Mg on Ga's site with added H near the interface of Si3N4 on the polar faces of GaN, depth 3.2 Å in the GaN, Ga-polar (0001) face against Si3N4, interface 1 / r2SCAN (remark: one site in one model; its depth differs with its charge; not checked against measurements) / H passivation (binding) energy vs. interstitial H at 4.9 Å depth in GaN, E_F − E_VBM = 0 in GaN, positive if bound: 1.59 eV / E_bind(H) w.r.t. H_i 4.9 Å into GaN, positive if bound, E_F = E_midgap of GaN: 1.59 eV / H binding energy, interstitial reference 4.9 Å into the GaN (positive = bound), n-type limit with E_F at the GaN CBM: 1.59 eV